DFT results

1. TiAl3 (space group I4/mmm, No. 139), Mo_Al defect, energetically preferred inequivalent site, rich-limit μ set by the bulk elements or by vacancies forming spontaneously, secondary compounds excluded: optB86b-vdW on r²SCAN geometries (remark: not checked against measurements) solution energy (Ti-rich, Mo from bulk Mo) 0.42 eV, solution energy (Al-rich, Mo from bulk Mo) 0.95 eV
2. amorphous InGaZnO4 of low density (5.53 g/cm³), Zn atom (bonded to 4 O; to 5 O without the defect; 2.51 Å from the defect) at an O vacancy (charge 0; the missing O was bonded to 2 Ga and 3 Zn; nearest metals Zn at 1.7 Å, Ga at 1.7 Å, Ga at 2.3 Å, Zn at 2.4 Å and Zn at 2.5 Å): DFT-r2SCAN (remark: such values missed their lab check; a learned potential made the glass) quadrupole coupling C_Q of ⁶⁷Zn 15.2 MHz, field-gradient asymmetry η 0.56
3. bare NiSi(010), in the setting Pnma, whose b is the shortest axis, Cl atom (bonded to B, and to Ni of the surface) of intact adsorbed BCl3, coverage 0.89 per nm²: PBEsol ΔSCF on r²SCAN+rVV10 geometries (remark: its lab check passed, but had no case like this; the thin slab distorts; the surface is metastable, as it has a lower form; at best metastable, as a reacted form is lower) core-level Cl 2p3/2 binding energy (from the Fermi level, calibrated to one measured line) 199.29 eV
4. a-InGaZnO (In:Ga:Zn = 3:1:1), 15 O atoms (those within 4 Å of the defect) at an O vacancy holding two H (charge 0; as two H on metals; the missing O was bonded to 3 In; nearest metals In at 2.0 Å, In at 2.2 Å, In at 2.5 Å, Zn at 2.6 Å and In at 3.6 Å): DFT-r2SCAN (remark: not checked against measurements; a learned potential made the glass) mean initial-state O 1s binding-energy shift (relative to the same atoms without the defect) 0.01 eV